Computed values

We ran r²SCAN with semicore states on an O atom (bonded to 1 In and 2 Ga at 1.84 to 2.09 Å) in InGaZnO₄ in a low-density amorphous state at 5.24 g/cm³ (pristine structure from quench run 4) (remark: such values missed their lab check; a learned potential made the glass) and found that its C_Q (e²qQ/h) of ¹⁷O is 5.22 MHz.